Calculated properties

Calculations on Cs2HI (R-3m) with r2SCAN+rVV10 yield an electron mass m* in the basal (ab) plane of 0.62 mₑ and an electron effective mass along c of 0.46 mₑ. With r2SCAN+rVV10, we obtain for AgCuS6 (C2/m) a second-order elastic constant C46 of 0.1 GPa. With r²SCAN, we obtain for cubic Cu-Mn-Sn compound Cu2MnSn (#225) an imaginary part of the dielectric constant due to interband transitions at 3 eV of 15 and an imaginary part of the dielectric constant due to interband transitions at 5 eV of 8.8. With r²SCAN, we obtain for orthorhombic V-Zn compound VZn5 (#65) a shortest Zn–Zn distance of 2.58 Å and a nearest-neighbour V–Zn distance of 2.68 Å.